Simulation summary

compound	method	result
ZrS2 on WSSe	HSE06 with r²SCAN's spin-orbit shift	calculated band gap of WSSe 1.90 eV; calculated band gap of ZrS2 1.98 eV
vertical bismuth telluride/phosphorene heterostructure of monolayers	HSE06 with r²SCAN's spin-orbit shift	calculated band gap of phosphorene 1.55 eV
WSeS on Mo0.5W0.5S2	HSE06 with r²SCAN's spin-orbit shift	calculated band gap of Mo0.5W0.5S2 2.05 eV; calculated band gap of WSeS 1.90 eV
HfSeS on MoS2	HSE06 with r²SCAN's spin-orbit shift	calculated band gap of MoS2 2.07 eV; calculated band gap of HfSeS 1.41 eV